Computed values

The recoil ejection of F from the surface of Si(110) with one Si-H bond per outermost atom, of which 4.8 per nm² are converted to Si-F (momentum imparted along the outward normal to F lying 0.01 Å below the uppermost atom and held to the surface by 1 F-Si bond, 1.25 nm² surface cell at 0 K) was studied in HSE06 on r²SCAN geometries (remark: the same calculation in r2SCAN missed its lab check on differences between elements' cohesive energies), where its energy required to fully detach neutral F without re-optimisation of any atomic positions equals 5.66 eV.